Simulation summary

According to r²SCAN, an O atom (bonded to 3 Ga; to 1 In and 3 Ga without the defect; 2.57 Å from the defect) at interstitial H (charge -1; as H on metal; nearest metals Ga at 1.6 Å, In at 2.1 Å, Ga at 2.8 Å, Ga at 2.8 Å and Ga at 2.8 Å) in amorphous InGaO_x (In/Ga = 1/2) (remark: not checked against measurements; a learned potential made the glass; usually not the lowest form at this charge; without the cell's charged background, about 0.2 eV higher per unit of positive charge; with the core hole its sign may differ) has an initial-state O 1s core-level shift (CLS) from the mean O binding energy in the defect-free film of 0.41 eV and a defect-induced initial-state shift in the O 1s binding energy of the same atom of -0.30 eV. According to r2SCAN with a full core hole, the mean spectrum of 8 random O atoms in amorphous In-Ga oxide (In:Ga = 3:1) (defect-free, quenched sample 7, 1 eV broadening, energy scale calibrated to ZnO's measured peak) (remark: not checked against measurements; a learned potential made the glass) has an O K-edge absorption intensity at the top of peak 1 of 2 (as a cross section) of 1.07 Mb and an O K-edge XAS peak cross-section (peak 2 of 2) of 0.74 Mb.